DFT results

Ca10 O24 P6 Se1 in P-3 was studied in r²SCAN, where its highest mode slope equals 5.5 cm-1/GPa, its highest mode Gruneisen parameter equals 0.43, its least Gruneisen parameter of modes from 50 cm-1 equals -0.2 and its bulk modulus equals 88 GPa.